Calculations on Ba3Sr2N2S2 (space group Cm) with mBEEF (remark: doubtful: it relaxed to a cell whose proportions differ from the given one's by over 8%) yield a mixing energy relative to Sr5N2S2 and Ba5N2S2 in the C2/m structure of 7.078 meV/atom.